Q: What does DFT-HSE06 give for the Cu2SSe3SiZn(110) surface (Cm, #8) (terminated by half a layer of Zn over Se, from the bulk band edges)?
A: The EA is 3.8 eV.

Task: estimate the DFT-r2SCAN result for the AuNaO14S4(10-1) surface (P2_1/c, #14) (terminated by half a layer of O over O, S, 2 O, half a layer of O, S, half a layer of O, O, O, NaAu, O, S, O, O, 2 O, half a layer of O and S, from the bulk band edges).
Answer: EA 6.8 eV

Q: What does DFT-r2SCAN give for the Ag2Cr2MnSe6(001) surface (C2/m, #12) (terminated by half a layer of Ag over 3 Se, from the bulk band edges)?
A: The EA is 3.9 eV.

Task: estimate the DFT-r2SCAN result for the GeO4Ti(112) surface (I-4m2, #119) (terminated by 2 O over TiGe, from the bulk band edges).
Answer: EA 5.6 eV

Task: estimate the DFT-HSE06 result for the (110) surface of Ni3V2O8 (Cmce) (ending in O over half a plane of O and NiVO, from the bulk band edges).
Answer: EA 4.6 eV

Task: estimate the DFT-HSE06 result for the C4H14F2N2O10P2U2(10-2) surface (P-1, #2) (terminated by OF over 2 H, from the bulk band edges).
Answer: EA 3.5 eV

Q: What does r2SCAN+rVV10 give for the (116) surface of CuGa2AsTe2 (I-4m2) (ending in CuGa2AsTe2 over CuGa2AsTe2, from the bulk band edges)?
A: The EA is 4.3 eV.

Q: What does DFT-HSE06 give for the O10Sn2Ti3(110) surface (Cmm2, #35) (terminated by 5 O over Ti2Sn3, from the bulk band edges)?
A: The EA is 5.4 eV.

Q: What does DFT-HSE06 give for the BaC2F2O6Pb2(0001) surface (R-3m, #166) (terminated by Pb over CO3, from the bulk band edges)?
A: The EA is 0.5 eV.

Q: What does r2SCAN+rVV10 give for the C9H7AgBF4N7(001) surface (P2_1/m, #11) (terminated by 2 F over B, from the bulk band edges)?
A: The EA is 4.3 eV.

Q: What does DFT-HSE06 give for the B6O(0001) surface (R-3m, #166) (terminated by 3 B over 3 B, from the bulk band edges)?
A: The EA is 5.0 eV.

Task: estimate the DFT-r2SCAN result for the (100) surface of Ba3MgGeN4 (Pnna) (ending in 2 Ba over 2 N and 2 N, from the bulk band edges) (remark: The ionisation energy lies outside the usual range, so it may be wrong).
Answer: EA -0.5 eV